DFT results

Within HSE06, orthorhombic Ge1 O6 Ti2 [Ibam] is found to have a calculated band gap of 5.62 eV.
Within r2SCAN, the (01-12) facet of L11 PtCu [R-3m] (slab: large) is found to have an adsorption energy of O by r2SCAN of 1.007 eV, an adsorption energy of OOH by r2SCAN of 3.53 eV and an adsorption energy of O less that of OOH by r2SCAN of -2.53 eV.
Within r2SCAN, the (01-12) facet of trigonal Ba4 Ir2 O9 [P-3m1] is found to have a surface energy of 0.50 J/m2.
monoclinic Ca3 O6 Ru1 [P2₁/c] was studied in r2SCAN, where its net moment equals 0.20 μB/atom.